First-principles data

Task: estimate the r2SCAN+rVV10 result for strontium zirconium selenide (space group Pnma).
Answer: compression modulus 53 GPa

Q: What does DFT-r2SCAN give for Bi2SbTe3 (space group P-3m1)?
A: The compression modulus is 23 GPa.